Computed values

| Compound | Space group | System | Theory | Result |
|---|---|---|---|---|
| trigonal AgAuPdSn(11-20) slab | P3m1, trigonal | slab thickness = 6.2 Å | DFT (r2SCAN) | average nearest-neighbour interatomic distance 2.637 Å; slab thickness between the outermost nuclei 5.268 Å; shortest nearest-neighbor distance 2.559 Å |
| tetragonal CaNiCN(100) slab | P4/nmm, tetragonal | slab thickness = 8.6 Å | DFT (r2SCAN) | average nearest-neighbour interatomic distance 1.759 Å; slab thickness between the outermost nuclei 6.977 Å; shortest nearest-neighbor distance 1.251 Å |
| rhombohedral KClF2(11-20) slab | R-3m, rhombohedral | slab thickness = 6.5 Å | hybrid DFT (HSE06) | average nearest-neighbour interatomic distance 2.038 Å; slab thickness between the outermost nuclei 4.185 Å; shortest nearest-neighbor distance 1.843 Å |
| tetragonal LaMn2GeSi(100) slab | I4mm, tetragonal | slab thickness = 8.0 Å | DFT-PBEsol | average nearest-neighbour interatomic distance 2.471 Å; slab thickness between the outermost nuclei 6.240 Å; shortest nearest-neighbor distance 2.279 Å |
| Ba2YS3 | - | (10-10) thin film, thickness: approx. 14 Å, indexing: ordered cell, substitution: Pb for outermost Ba | DFT-PBEsol | average nearest-neighbour interatomic distance 2.833 Å; out-of-plane distance between the outermost atoms 12.71 Å; substituent–host NN distance in the slab 2.755 Å |
| ScRu2Bi | - | (110) film, about 9 Å thick, with Fe for the outermost Ru | DFT-PBEsol | average nearest-neighbour interatomic distance 2.550 Å; out-of-plane distance between the outermost atoms 8.701 Å; substituent–host NN distance in the slab 2.572 Å |
| hexagonal CoAl6Ge2(10-10) slab | P-62m, hexagonal | slab thickness = 23.0 Å | DFT (r2SCAN) | average nearest-neighbour interatomic distance 2.466 Å; slab thickness between the outermost nuclei 21.35 Å; shortest nearest-neighbor distance 2.398 Å |
| monoclinic AcCN2F(010) slab | P21/m, monoclinic | slab thickness = 10.3 Å | DFT (r2SCAN) | average nearest-neighbour interatomic distance 1.709 Å; slab thickness between the outermost nuclei 8.677 Å; shortest nearest-neighbor distance 1.225 Å |
| tetragonal Hf2Zr2TiN5(110) slab | I4mm, tetragonal | slab thickness = 6.7 Å | DFT (r2SCAN) | average nearest-neighbour interatomic distance 2.166 Å; slab thickness between the outermost nuclei 4.782 Å; shortest nearest-neighbor distance 1.994 Å |
| tetragonal CrAu8(110) slab | I4/mmm, tetragonal | slab thickness = 12.2 Å | DFT (r2SCAN) | average nearest-neighbour interatomic distance 2.845 Å; slab thickness between the outermost nuclei 10.25 Å; shortest nearest-neighbor distance 2.816 Å |
| LaCoN3 | P-1 | (100) surface, 8.1 Å film | hybrid DFT (HSE06) | average nearest-neighbour interatomic distance 1.643 Å; slab thickness between the outermost nuclei 7.097 Å; shortest nearest-neighbor distance 1.147 Å |
| rhombohedral Ru2Ni2Cu3(11-20) slab | R3m, rhombohedral | slab thickness = 3.9 Å | DFT-PBEsol | average nearest-neighbour interatomic distance 2.391 Å; slab thickness between the outermost nuclei 2.424 Å; shortest nearest-neighbor distance 2.299 Å |
| trigonal Ca2PbI6 | P-31m, trigonal | two-dimensional crystal, 3-layer | HSE06+D3 | average nearest-neighbour interatomic distance 3.156 Å; out-of-plane distance between the outermost atoms 17.58 Å; average spacing between neighboring layers 7.018 Å |
| Ta4WC5 | - | (100) thin film, roughly 14 Å in thickness, a {211} face of the cubic parent, outermost tantalum substituted with niobium | DFT-PBEsol | average nearest-neighbour interatomic distance 2.124 Å; out-of-plane distance between the outermost atoms 12.30 Å; substituent–host NN distance in the slab 2.045 Å |
| tetragonal VFeGa(110) slab | I4mm, tetragonal | slab thickness = 14.1 Å | DFT (r2SCAN) | average nearest-neighbour interatomic distance 2.376 Å; slab thickness between the outermost nuclei 12.65 Å; shortest nearest-neighbor distance 2.262 Å |
| cubic Mn4GeS8(001) slab | F-43m, cubic | slab thickness = 4.6 Å | DFT (r2SCAN) | average nearest-neighbour interatomic distance 2.320 Å; slab thickness between the outermost nuclei 2.834 Å; shortest nearest-neighbor distance 2.286 Å |
| trigonal Fr2ThI6(10-10) slab | P-3m1, trigonal | slab thickness = 7.3 Å | hybrid DFT (HSE06) | average nearest-neighbour interatomic distance 3.269 Å; slab thickness between the outermost nuclei 4.872 Å; shortest nearest-neighbor distance 3.044 Å |
| C40 VSi2(11-20) slab | P6222, hexagonal | slab thickness = 5.3 Å | DFT (r2SCAN) | average nearest-neighbour interatomic distance 2.446 Å; slab thickness between the outermost nuclei 4.403 Å; shortest nearest-neighbor distance 2.395 Å |
| D03 Fe3Ge(110) slab | - | slab thickness = 6.0 Å | DFT-PBEsol | average nearest-neighbour interatomic distance 2.425 Å; slab thickness between the outermost nuclei 4.301 Å; shortest nearest-neighbor distance 2.414 Å |
| tetragonal TiPt3(100) slab | I4/mmm, tetragonal | slab thickness = 9.7 Å | DFT (r2SCAN) | average nearest-neighbour interatomic distance 2.679 Å; slab thickness between the outermost nuclei 7.816 Å; shortest nearest-neighbor distance 2.587 Å |
| LaUAs2 | P4/mmm | (110) surface, 5.9 Å film | DFT-PBEsol | average nearest-neighbour interatomic distance 2.877 Å; slab thickness between the outermost nuclei 3.221 Å; shortest nearest-neighbor distance 2.808 Å |
| tetragonal BiTeS2O(101) slab | P4/nmm, tetragonal | slab thickness = 11.3 Å | DFT (r2SCAN) | average nearest-neighbour interatomic distance 2.389 Å; slab thickness between the outermost nuclei 9.734 Å; shortest nearest-neighbor distance 2.138 Å |
| orthorhombic Cr2B(010) slab | - | slab thickness = 5.5 Å | DFT (r2SCAN) | average nearest-neighbour interatomic distance 2.102 Å; slab thickness between the outermost nuclei 4.403 Å; shortest nearest-neighbor distance 2.013 Å |
| monoclinic Pb3CdSnTe5(010) slab | Cm, monoclinic | slab thickness = 9.0 Å | hybrid DFT (HSE06) | average nearest-neighbour interatomic distance 2.954 Å; slab thickness between the outermost nuclei 7.568 Å; shortest nearest-neighbor distance 2.838 Å |